First-principles data

formula & symmetry & case & method & remark & result \\
\hline
Zn₄Te₃Se & P-43m & - & r2SCAN+rVV10 & - & distance to the convex hull 18 meV per atom; cohesive energy 2.71 eV atom⁻¹; D_calc 5.63 g/cm3; ΔE_f with SOC -0.583 eV atom⁻¹ \\
MgHgSe2 & P3m1 & F on Se's site, site 1b at 1/3 2/3 0.11 & r2SCAN+rVV10 with HSE06 band edges & further charges may be stable & (+1/−1) defect level above the top of the valence band 1.05 eV; (+1/−1) defect level below the bottom of the conduction band 0.10 eV \\
ABW-type LiZnPO₄·H₂O (010) surface & - & terminated by LiO₂H over Zn, from the bulk band edges & DFT (r2SCAN) & - & ionization energy 7.44 eV \\
RbGe₃As₃ & Pnma & P_{As} defect, 4c site (0.12, 0.25, 0.42), most favorable growth conditions for this defect & r2SCAN+rVV10 with HSE06 band edges & - & defect formation energy with E_F halfway between the VBM and CBM 0.04 eV \\